Computed values

crystal	system	method	remark	result
HfF$_4$ on clean RuO$_2$(110)	coverage 0.85 per nm², intact	vdW-DF2	-	d$_{min}$(Hf_ads-O_surf) 2.30 Å
HfF$_4$ on amorphous SiO$_2$ with 4.1 Si-CH$_3$ groups/nm²	coverage 0.69 per nm², intact	r2SCAN+rVV10	one small patch, and a learned potential made the glass	d$_{min}$(Hf_ads-O_surf) 2.40 Å; largest Hf-F bond length change upon adsorption 0.058 Å
Hf(NEtMe)4 adsorbed on hydroxylated hexagonal La2O3(0001), with 10.0 OH per nm²	coverage 0.83 per nm², intact	r2SCAN+rVV10	one of several forms of this termination; the surface is metastable, as it has a lower form; a bond of the surface opens	d$_{min}$(Hf_ads-O_surf) 2.20 Å; O-H(surf)···N hydrogen bond length (shortest, H···N) 1.87 Å; largest Hf-N bond length change upon adsorption 0.121 Å; largest C-N bond length change upon adsorption 0.010 Å
HfCl$_4$ on Ru(0001) precovered with 0.25 ML O in hcp sites, (2×2) cell	coverage 0.99 per nm², intact	rev-vdW-DF2	-	d$_{min}$(Hf_ads-O_surf) 2.02 Å
HfBr$_4$(ads) on TiN(111) with oxygen termination (1 ML, next nitrogen sites) and an H:O ratio of 1:3 in the terminating layer, H being bound to O	coverage 1.08 per nm², intact	rev-vdW-DF2	an idealized termination	d$_{min}$(Hf_ads-O_surf) 2.03 Å
HfCl$_4$/Ge(100)-(2×1) with OH and H on opposite ends of each dimer and every OH on the same side of the row	coverage 0.78 per nm², intact	r2SCAN+rVV10	at best metastable, as a reacted form is lower in r2SCAN+rVV10	d$_{min}$(Hf_ads-O_surf) 2.26 Å; largest Hf-Cl bond length change upon adsorption 0.129 Å
Hf(OtBu)4 adsorbed on W(110), with half a layer of O in threefold hollows (2×1)	coverage 0.59 per nm², intact	rev-vdW-DF2	at best metastable, as a reacted form is lower in r2SCAN+rVV10	d$_{min}$(Hf_ads-O_surf) 2.14 Å